Simulation summary

Q: What does PBEsol give for the band of the umbrella of CH3 bonded to Si and W (mixed with the antisymmetric deformation of CH3 bonded to Si and W; 2 modes per cell) at the reacting site after the step SiMe3(NMe2) → SiMe3* + NMe2* on clean W(110) (cell area 1.1 nm²) (remark: such values missed their lab check in r2SCAN+rVV10; the product may have lower forms)?
A: The intensity-weighted band center in the harmonic approximation is 1292 cm⁻¹.

Task: estimate the r2SCAN ΔSCF on r2SCAN+rVV10 geometries result for a surface Hf atom (bonded to 4 O and 2 F, and to O of the adsorbate; 1.1 Å below the adsorbate-free surface's top heavy atom) beside adsorbed atomic O on fluorinated monoclinic HfO2(001) surface with 7.6 bridging F atoms per nm² (adsorption density 0.95 nm⁻²) (remark: its lab check passed, but had no case like this; one of several forms of this termination; the surface is metastable, as it has a lower form; less sure for a transition metal in a compound).
Answer: binding energy offset of the hafnium 4f7/2 photoemission peak from the substrate's own peak 0.50 eV, Hf 4f7/2 CLS in the initial-state approximation, relative to the substrate peak 0.15 eV and final-state contribution to the Hf 4f7/2 core-level shift relative to the substrate peak 0.35 eV